Crystal  Case  Method  Remark  Result
H-covered Si(001)-2×1 with unrebonded SB steps  reaction SiHCl3(g) + H* → SiHCl2* + HCl(g) (exchange with a surface group; the two bonds swap partners) at a surface Si atom at a step's edge, 4.73 nm² cell  transition-state theory on ωB97M-V//r2SCAN+rVV10 with a CCSD(T) cluster correction  not checked against measurements  log10[k(800 °C)/s⁻¹], starting from the adsorbed state 0.4; log10[k(1000 °C)/s⁻¹], starting from the adsorbed state 2.4
clean molybdenum (110) surface  reaction NH2* → NH* + H* (ligand's decomposition on a metal; following NH3 → NH2* + H), A = 1.12 nm² per surface cell  transition-state theory on RPBE//r2SCAN+rVV10  -  log10[k(100 °C)/s⁻¹] 6.7; log10[k(200 °C)/s⁻¹] 8.0; log10[k(300 °C)/s⁻¹] 8.9; log10[k(400 °C)/s⁻¹] 9.5